Computed values

Calculations on the point defect Bi_Sn in tetragonal rutile SnO2 (charge 0, spin 1/2, about D2h symmetry, nucleus: Sn with 6 O at 2.04 to 2.07 Å, 3.76 Å from the atom with the most spin, mean of 4 alike) with r2SCAN on HSE06 geometries (remark: the isotropic part lacks core polarization) yield an isotropic component of the tin-119 hyperfine tensor of -179 MHz and a ¹¹⁹Sn dipolar hyperfine coupling T (A∥ = a_iso + 2T) of -2.42 MHz.